According to r2SCAN, P$_{\mathrm{i}}$ migration in W (wolfram) [Im$\bar{3}$m, no. 229] (remark: not checked against measurements; the barrier differs much at the rougher settings that chose the path) has a migration barrier for diffusion in three dimensions (without zero-point energy) of 0.40 eV and a migration barrier for diffusion in three dimensions (with zero-point energy) of 0.37 eV.